Calculated properties

We ran rSCAN on galena (PbS) (Fm-3m, cubic) and found that its B0 is 60 GPa. Experimentally, it has a bulk modulus of 52.88 GPa (galena, 298 K).
When the (010) surface of InGa2Al2As5 (Cm) (8.2 Å film) is calculated with r²SCAN, the valence band maximum below the vacuum level is 5.41 eV.
When a neutral oxygen monovacancy (VO) in alpha-cristobalite SiO₂ (P4₁2₁2, tetragonal) (in the silicon-rich limit, using a cell of 24 atoms) is calculated with GGA-PBE, the E_f is 0.85 eV.
We ran GGA-PBEsol on orthorhombic Pb₂SnSe₂Te (Imm2, orthorhombic) and found that its lowest Γ-point phonon frequency excluding acoustic modes (imaginary reported as negative) is -50.20 cm-1.